Simulation summary

crystal & space group & case & functional & ω$_p$,intra [eV] \\
\hline
tetragonal ScHf$_4$N$_5$ & I4/m, no. 87 & wavelength: 633, thickness: 10 & r2SCAN, from the optical spectrum & 7.84 \\
Pa3ZrS4 & Pm-3m & wavelength: 633, thickness: 10 & r2SCAN, from the optical spectrum & 2.85 \\
monoclinic KAgCuO$_4$ & C2/m, no. 12 & wavelength: 633, thickness: 10 & r2SCAN, from the optical spectrum & 1.65 \\